Simulation summary

a-SiO2 with a surface OH coverage of 4.1 per nm², Si(NCO)4 adsorbed, slab cell with a surface area of 1.45 nm²
functional: transition-state theory on r2SCAN+rVV10
remark: not checked against measurements; one patch of a glass that a learned potential made; the reference surface relaxed to a lower form; the slab has a lower form
Arrhenius E_des for intact molecular desorption at 250 °C: 1.03 eV
log10(ν_des / s⁻¹) for desorption of the intact molecule at 250 °C: 19.9
log10[k_des,mol (s⁻¹)] at 150 °C: 7.5
log10[k_des,mol (s⁻¹)] at 250 °C: 9.9
log10[k_des,mol (s⁻¹)] at 350 °C: 11.5
log10[k_des,mol (s⁻¹)] at 450 °C: 12.6